DFT results

Experimentally, bulk ZnF2 (P42/mnm) has a band gap of 7.0 eV. We ran HSE06@PBE on a rutile zinc fluoride(001) slab (slab thickness = 7.8 Å) and found that its theoretical smallest direct gap is 6.149 eV. We ran DFT-PBEsol on rhenium-site chromium in triclinic W₆Re in P-1 (1 out of 4) and found that its density of states within about 0.4 eV of the Fermi level is 0.633 states/eV per atom. We ran optB88-vdW on LiAgBe2P2 in P4mm (remark: doubtful: it includes the strain energy of another functional's geometry) and found that its energy of mixing from LiBeP and AgBeP in the P4/nmm structure is -2.860 meV/atom. When a neutral antimony-on-gallium antisite defect (site 2 of 3) in monoclinic ordered Ga₀.₅Al₀.₅Sb in Pm (pure-element reservoirs, 24-atom supercell) is calculated with DFT-PBEsol (remark: doubtful), the defect formation energy is 1.64 eV.